First-principles data

Compound & Space group & Theory & Volume [Å³ per atom] \\
\hline
CoNiSnSb & Pmma, #51 & HSE06 & 16.6 \\
CoRh$_3$Sb$_8$ & P1, #1 & PET-OMat-S (machine-learned potential) & 22.0 \\
BaIrSbF & P4/nmm, #129 & PET-MAD-S 1.6 (machine-learned potential) & 22.7 \\
FeCoNi$_5$Pt & Immm, #71 & EAM (force field) & 11.2 \\
La$_2$Pd$_7$PtAl$_6$ & Pm, #6 & r²SCAN & 17.7 \\
YAgPd$_4$Bi$_2$ & P4/mmm, #123 & PET-MAD-S 1.6 (machine-learned potential) & 19.6 \\
Cs$_6$P$_2$Se$_5$S & Cm, #8 & HSE06 & 38.6 \\
Cr$_2$Co$_5$Ni & I4/mmm, #139 & PET-OMat-S (machine-learned potential) & 10.8 \\